formula; symmetry; system; theory; remark; surface energy per unit area [J/m^2]
(110) tetragonal Au1 Cu1 Pt4 surface; P4/mmm; 9.8 Å film; PET-OMat-S (machine-learned potential); -; 1.7
(110) orthorhombic Co1 Ta1 surface; Cmcm; 4.2 Å film; r2SCAN; -; 2.6
(10-10) hexagonal Co2 Cu3 Zr3 surface; P-62m; 17.0 Å film; LDA; doubtful: it includes the strain energy of another functional's geometry; 2.5
(010) monoclinic Ag1 In1 Se3 Zn1 surface; Cm; 6.2 Å film; SevenNet-0 (machine-learned potential); -; 0.2
BaAgSeF; P4/nmm; (100) surface, 8.6 Å film; LDA; doubtful: it includes the strain energy of another functional's geometry; 0.6
(110) tetragonal Ca1 Pb1 surface; P4/mmm; 15.1 Å film; PBEsol; -; 0.6
(110) cubic Hf2 Rh1 Ru1 surface; Fm-3m; 9.1 Å film; HSE06; doubtful: it includes the strain energy of another functional's geometry; 1.8
(101) tetragonal Sc3 Y4 surface; I4/mmm; 6.8 Å film; r2SCAN; doubtful: it includes the strain energy of another functional's geometry; 1.2
(100) tetragonal Cu2 Hf2 Pd1 surface; P4/mbm; 13.6 Å film; vdW-DF-C09; doubtful: it includes the strain energy of another functional's geometry; 2.4
(010) orthorhombic Ag2 As1 S3 surface; Imm2; 11.4 Å film; PBEsol; -; 0.2
(100) tetragonal Au2 Pd5 Sb1 surface; I4/mmm; 8.2 Å film; r2SCAN; -; 1.3
(110) cubic Po1 Sn1 surface; F-43m; 5.1 Å film; r2SCAN; -; 0.1
(11-20) rhombohedral Co2 Fe1 Ni2 surface; R3m; 6.1 Å film; r2SCAN; -; 2.4
(100) tetragonal As1 Cu1 In2 Te2 surface; I-4m2; 4.4 Å film; PBEsol+D3(BJ); doubtful: it includes the strain energy of another functional's geometry; 0.7
(010) monoclinic As1 Sc3 Te2 surface; C2/c; 12.0 Å film; r²SCAN-L; doubtful: it includes the strain energy of another functional's geometry; 1.1
(100) orthorhombic Si2 Ti1 W1 surface; Pmn2_1; 6.0 Å film; MACE-MPA-0 (machine-learned potential); -; 1.7
Ta2NbMo3; P4/mmm; (110) surface, 9.0 Å film; HSE06; doubtful: it includes the strain energy of another functional's geometry; 2.9
(100) tetragonal Ni8 Ti1 surface; I4/mmm; 14.9 Å film; MEAM (force field); -; 2.3
(0001) trigonal Te surface; P3_121; 11.9 Å film; BLYP; doubtful: it includes the strain energy of another functional's geometry; 0.0
(101) tetragonal Al5 Rh1 Ru4 surface; P4/mmm; 8.7 Å film; HSE06; doubtful: it includes the strain energy of another functional's geometry; 2.7
(110) tetragonal Al5 In1 surface; P4/mmm; 10.4 Å film; r²SCAN+rVV10; -; 0.9
(110) tetragonal Hf1 Si2 Zr1 surface; P4/mmm; 5.3 Å film; r2SCAN; -; 1.1
(010) monoclinic Al1 In1 Se2 surface; C2/c; 12.1 Å film; BLYP; doubtful: it includes the strain energy of another functional's geometry; 0.1
BaPdP; P-6m2; (11-20) surface, 10.4 Å film; sX-LDA; doubtful: it includes the strain energy of another functional's geometry; 0.9
(010) monoclinic Co1 Ni2 Ru3 surface; Cm; 5.2 Å film; MACE-MPA-0 (machine-learned potential); -; 2.5
(100) tetragonal La3 Pt1 Te2 surface; I4/mmm; 6.7 Å film; rev-vdW-DF2; doubtful: it includes the strain energy of another functional's geometry; 0.9
Hg2SSe; I-42d; (110) surface, 10.6 Å film; PBEsol+D3(BJ); doubtful: it includes the strain energy of another functional's geometry; 0.4
(010) orthorhombic In1 Ru1 Zr1 surface; Cmcm; 11.8 Å film; r²SCAN+SOC; doubtful: it includes the strain energy of another functional's geometry; 0.9
(110) tetragonal Ca5 Mg1 surface; P4/mmm; 8.4 Å film; rMS-RPBEl; doubtful: it includes the strain energy of another functional's geometry; 0.5
(010) orthorhombic Nb1 Rb1 S3 surface; Cmc2_1; 6.1 Å film; PBEsol; -; 0.1
(101) tetragonal Mg5 Pt3 surface; I4/mcm; 11.7 Å film; LDA; doubtful: it includes the strain energy of another functional's geometry; 1.4
(0001) trigonal B1 La2 Pd6 surface; P-3m1; 10.6 Å film; r2SCAN; -; 0.9